Simulation summary

Formula; Symmetry; System; Theory; Ionization energy [eV]; experiment
Ga₅N₂P₃ (100) surface; Imm2; slab thickness = 7.1 Å; r²SCAN; 5.66; -
HgCdMg₂Se₄ (010) surface; Cm; slab thickness = 6.4 Å; r²SCAN; 5.99; -
In₄P₃Sb; -; thin (112̄0)-oriented layer, roughly 11 Å in thickness, a {110} face of the cubic parent, outermost antimony substituted with arsenic; HSE12s; 5.28; -
CdTe (010) surface; Pnma; slab thickness = 9.5 Å; r²SCAN; 5.39; CdTe (F-43m): ionisation energy 5.78 eV
CuCsAs (010) surface; C2/m; slab thickness = 6.2 Å; N12; 2.71; -
RuMgO₄; -; thin (001)-oriented layer, film thickness ca. 8 Å, Miller indices {101} referred to the underlying tetragonal lattice; HSE; 6.39; -
SnGe₄SSe₄ (112̄0) surface; R3m; slab thickness = 3.9 Å; HSE; 5.23; -
AuAg₃S₂ (010) surface; Ibam; slab thickness = 6.3 Å; HSE; 5.55; -
Mg₅CaAs₄ (112̄0) surface; P3̄m1; slab thickness = 8.6 Å; r²SCAN; 4.50; -
AlB₂N₃; P6₃/mcm; two-dimensional (2D) nanosheet, 1 layer thick; r²SCAN+rVV10; 5.66; -
SiGe (010) surface; Cm; 5.9 Å thick hydrogen-passivated film; GGA-PBEsol; 4.69; -
NaH (001) surface; Fm3̄m; slab thickness = 9.6 Å; LDA; 4.30; -